crystal; space group; system; method; remark; result
ZrHfO4; P-1; hafnium-site sodium (Na_Hf), ordered phase of the alloy; r2SCAN with HSE06 band edges + a polaron self-interaction correction; "a charge may not be stable; the host's gap may be too narrow; the carriers probably lie mostly on the host's atoms"; "(−/2−) level relative to the valence band maximum 1.44 eV; (−/2−) level's depth below the conduction band minimum 3.94 eV; (2−/3−) level relative to the valence band maximum 1.53 eV; (2−/3−) level's depth below the conduction band minimum 3.85 eV"
single carbon solute atom on a substitutional site 1.8 Å below the (100) surface of rhodium; -; C displaced from the lattice site after relaxation; BEEF-vdW on rescaled rev-vdW-DF2 geometries; the same calculation in rev-vdW-DF2 missed its lab check on pure metals; "C-on-Rh formation energy E_form (chemical potentials: gas-phase CH4 − 2 H2 for C, elemental solid for Rh) 2.15 eV; E_seg (vs. equivalent site 3.7 Å deep, negative when this site is preferred) -1.41 eV"
one N2 molecule on free-standing graphene with a divacancy whose 4 rim atoms are replaced by O; -; -; RPBE-D3(0) on r2SCAN+rVV10 geometries; "r2SCAN+rVV10 missed its lab check on the few such cases measured; partly strain, at r2SCAN+rVV10's lattice constant"; "energy at the translocation transition state relative to the isolated gas species and membrane 4.71 eV; Ea for membrane permeation (from the physisorbed state) 4.83 eV"
the gas-phase reaction Hf(vinyl)(OMe)3 → Hf(OMe)3 + vinyl; -; -; a collision-limit estimate on r2SCAN-D4//PBE0-D3(BJ); not checked against measurements; "log10 of an upper bound on the high-pressure rate constant in s⁻¹ at 200 °C -15.9; log10 of an upper bound on the high-pressure rate constant in s⁻¹ at 300 °C -9.5; log10 of an upper bound on the high-pressure rate constant in s⁻¹ at 400 °C -5.0"
aqueous Si(OH)F2-OSi(OH)3 + F⁻ reaction (Si–O cleavage, SiO2 cluster model); -; with 3 extra explicit water molecules and 1 M etchant, via an associative route; B3LYP-D4/C-PCM; this method missed its lab check; ΔG at 25 °C from the lower to the upper of the two points defining the ωB97M-V barrier 74.7 kJ mol⁻¹
Si(111) with a monolayer of F (one on each outermost Si atom); -; etch step (*Si)3SiF + NH3(g) → (*Si)3Si(NH2) + HF(g) (NH3 replacing F), simulation box with 1.15 nm² in-plane area; HSE06-D3(BJ)//r2SCAN+rVV10; its k-points omit Γ, so the gap may be too wide; "computed electronic gap of the starting thin slab model, counting surface states 1.74 eV; energy of the highest occupied state of the initial slab, referenced to vacuum -7.18 eV; pre-reaction lowest unoccupied energy level of the slab with respect to vacuum -5.44 eV; computed HOMO–LUMO gap of the thin slab after the step (including surface states, any gaseous product removed) 1.75 eV; E_HOMO of the reacted slab (E_vac = 0, any gas product removed) -6.63 eV; slab LUMO energy vs. vacuum after reaction, with any gas-phase product removed -4.89 eV"
an extra H atom in amorphous TiN; -; mean over cells, without zero-point energy; r2SCAN; "not checked against measurements; for H in metallic glasses such barriers are mostly above the measured ones; a learned potential made the glass"; "permeation activation energy EP per atom with respect to H2 gas 1.30 eV; diffusion activation energy 2.01 eV"
gaseous C2F5Cl⁺; -; doublet, cation of: chloropentafluoroethane; ωB97X-D3(BJ); -; "zero-point energy 0.732 eV; lowest normal-mode frequency (harmonic) 47 cm-1; highest vibrational frequency in the harmonic approximation 1477 cm-1"
Y in place of Zr paired with a vacancy of O at the 180° domain wall on (100) in polar orthorhombic (Pca21) ZrO2; -; with the tetragonal pattern kept and the polar layers in register, charge +1, defect at (0, 0, 0) and (0.25, -0.25, 0.25) of the non-polar parent's cell, 3-fold O site, one defect per 51 Å² of wall; r2SCAN on r2SCAN+rVV10 geometries; "not checked against measurements; the defect changes its form as the wall passes; uncorrected for its images' field, which can attract the wall"; abs(E_domain 1 − E_domain 2) of the defect 0.069 eV
H atom transfer from adsorbed PH2 to the Al-terminated θ-CuAl2(001) surface, leaving PH*; -; -; harmonic transition-state theory on rev-vdW-DF2; this method missed its lab check on barriers; "log10 of the forward rate coefficient in s⁻¹ at 200 °C 9.0; log10 of the forward rate coefficient in s⁻¹ at 300 °C 9.6; log10 of the forward rate coefficient in s⁻¹ at 400 °C 10.1; log10 of the reverse rate constant in s⁻¹ at 300 °C, per site at unit coverages 5.5"
clean Mo(110); -; butanoic acid adsorbed, 1.12 nm² of surface per supercell; RPBE//r2SCAN+rVV10; not checked against measurements; adsorption energy of the intact molecule, negative when bound -0.40 eV
amorphous Al2O3 with 7.2 OH per nm²; -; reaction PH3 → PH2* + H* (with the H going to the surface's O), 1.11 nm² cell; optB88-vdW//r2SCAN+rVV10; "r2SCAN+rVV10 missed its lab check on barriers; one patch of a glass that a learned potential made; other bonds change too; the slab has a lower form"; ETS − E(separated reactants) 0.88 eV